DFT results

Formula; Symmetry; Case; Functional; Remark; Result
AgRuV2; P4/mmm, #123; -; r²SCAN; the magnetic order is undecided; net magnetization 0.42 Bohr magnetons per atom
CdHgO2; P21/c, #14; -; HSE06; -; calculated electronic band gap 1.30 eV
CoCrSi2; P21, #4; double counting: fixed, bands: r2scan, kelvin: 600; r²SCAN+DMFT at 600 K with a fixed double counting, paramagnetic; -; "DMFT-calculated electronic gap of the paramagnet 0.0 eV; DMFT mass renormalization 1.34; largest screened local moment along one axis from paramagnetic DMFT 0.34 μB; largest single-axis instantaneous local moment from dynamical mean-field theory 1.86 μB"
Hg2Na2Te3; R-3m, #166; temperature: 300, doping: 20; scattering in proportion to the density of states in r²SCAN with spin-orbit coupling; -; "thermopower at 300 K for electron doping of 10²⁰ cm⁻³ in the DOS scattering model 1 μV/K; Seebeck coefficient at 300 K and a hole concentration of 10²⁰ cm⁻³ (scattering rate proportional to the DOS) -95 μV/K"
Ta7Si; Pm-3, #200; -; r²SCAN; -; calculated electronic band gap 0.00 eV
AlPtBiSe4; I4/mcm, #140; -; r²SCAN+rVV10; -; volume 24.7 Å^3/atom
Fe2CdS4; P-3m1, #164; -; HSE06; -; calculated electronic band gap 1.34 eV
Al3NiO6; R3, #146; -; r²SCAN; -; net magnetization 0.10 Bohr magnetons per atom